DFT results

the reaction Rh(acac)(CO)2* → Rh(acac)(CO)* + CO* on Rh(111), acac: acetylacetonate / rev-vdW-DF2 / Rh-C bond length in the transition state (breaking bond) 2.66 Å / rigid-slab imaginary frequency at the first-order saddle point, given as a positive number 197 cm-1 / net Bader charge of the adsorbate at the transition state -0.44 e / E_ZPE(TS) − E_ZPE(IS) -0.02 eV
reaction Rh(C2H4)* → Rh* + C2H4* on Si-terminated MnP-type RhSi(011) (axes b < a < c) / rev-vdW-DF2 / Rh-C bond length in the transition state (breaking bond) 3.89 Å / rigid-slab imaginary frequency at the first-order saddle point, given as a positive number 36 cm-1 / net Bader charge of the adsorbate at the transition state -1.35 e / E_ZPE(TS) − E_ZPE(IS) -0.05 eV
reaction Rh(CH3CH(CH2)CH3)F* → RhF* + CH3CH(CH2)CH3* on Al/Rh-terminated RhAl(110) / rev-vdW-DF2 (remark: further bonds break past the saddle) / Rh-C bond length in the transition state (breaking bond) 2.97 Å / rigid-slab imaginary frequency at the first-order saddle point, given as a positive number 67 cm-1 / net Bader charge of the adsorbate at the transition state -1.71 e / E_ZPE(TS) − E_ZPE(IS) -0.02 eV